* intermetallic Ru2CuAl3 (space group P4/mmm, No. 123): optB88-vdW enthalpy of formation -0.55 eV per atom